First-principles data

Within r²SCAN, TaVNiIr (Pmmm, no. 47) is found to have a ΔHf of -0.43 eV per atom.
MgNiTi2O6 (R3, no. 146) was studied in r2SCAN+U shifted to the HSE06 gap, where its direct optical absorption onset E_onset at 1 μm⁻¹ equals 4.58 eV, its calculated onset energy in excess of the band gap Eg equals 0.01 eV, its direct optical absorption onset E_onset at 10 μm⁻¹ equals 4.79 eV, its direct absorption coefficient at 589 nm equals 0.00 per μm and its η_max of an ideal 0.5 μm thick solar cell (direct transitions only) equals 0.0 %.